| Crystal | Space group | System | Theory | Remark | Result |
|---|---|---|---|---|---|
| 4H-SiC | - | Mg_Si–F_i center, 4H polytype, charge 0, spin 1/2, on the quasi-cubic site of Si, about Cs symmetry, nucleus: F with 1 C at 1.44 Å and 1 Mg at 1.79 Å, part of the defect, 2.38 Å from the atom with the most spin | HSE06 | in a test radical the isotropic part was over 25% off the all-electron value | ¹⁹F isotropic hyperfine interaction A_iso 200 MHz; anisotropic hf coupling A_aniso of ¹⁹F (A∥ = A_iso + 2A_aniso) 28.7 MHz |
| ordered Hf0.5Zr0.5O2 | Pc | F_O–Y_Zr center, polar orthorhombic phase, Hf and Zr in alternate (001) planes, charge +1, spin 1/2, on the O site with 1 Hf and 2 Zr at a mean 2.11 Å, about C1 symmetry, nucleus: F with 1 Hf at 2.17 Å, 1 Y at 2.20 Å, 1 Zr at 2.27 Å and 1 O at 2.41 Å, part of the defect, 3.18 Å from the atom with the most spin | DD-PBE0 on HSE06 geometries | a lower, rearranged state exists | ¹⁹F isotropic hyperfine interaction A_iso -0.62 MHz; anisotropic hf coupling A_aniso of ¹⁹F (A∥ = A_iso + 2A_aniso) 1.46 MHz; site spin magnetisation (Voronoi-cell integration) -0.001 electrons |